Calculated properties

tetragonal Al₄RhRu [P4/mmm] by r2SCAN meta-GGA => volume 13.8 Å³/atom